DFT results

Formula, Symmetry, Theory, Theoretical VBM–CBM gap [eV]
NbNiSn, F-43m, r²SCAN, 0.0